{"compound": "Ag5ScLa4", "space_group": "P4/mmm, no. 123", "method": "r²SCAN", "reflectance (450 nm) [%]": 49, "reflectance (550 nm) [%]": 47, "reflectance (633 nm) [%]": 52, "reflectance (650 nm) [%]": 54}
{"compound": "GaZnAu", "space_group": "F-43m, no. 216", "method": "r²SCAN", "reflectance (450 nm) [%]": 50, "reflectance (550 nm) [%]": 76, "reflectance (633 nm) [%]": 84, "reflectance (650 nm) [%]": 85}
{"compound": "CaInSn", "space_group": "P21/c", "method": "r²SCAN", "reflectance (450 nm) [%]": 63, "reflectance (550 nm) [%]": 62, "reflectance (633 nm) [%]": 59, "reflectance (650 nm) [%]": 58}
{"compound": "Y12Rh6In", "space_group": "Im-3", "method": "r²SCAN", "reflectance (450 nm) [%]": 53, "reflectance (550 nm) [%]": 51, "reflectance (633 nm) [%]": 55, "reflectance (650 nm) [%]": 55}